Computed values

r²SCAN gives a neutral Te vacancy (next to 1 Ga and 2 In) in InGa3Se4Te2 (space group Cm) (30-atom cell) an average nearest-neighbor outward relaxation at the defect site of -0.124 Å and a max. displacement of host atoms of 0.583 Å.
HSE gives Au2ScMgSi2(11-20) (space group #187) (6.3 Å film) a DOS within ~0.2 eV of EF of 0.200 states/eV per atom.
r2SCAN+SOC predicts that a neutral C interstitial (C(i)) in AlPd3 (space group #140) (32-atom cell, Al-rich) (remark: doubtful: it includes the strain energy of another functional's geometry) has a defect formation enthalpy ΔHf of 1.17 eV.
GGA-PBEsol gives Pt3Ni4 (space group R3m) an enthalpy of formation of 0.02 eV/atom.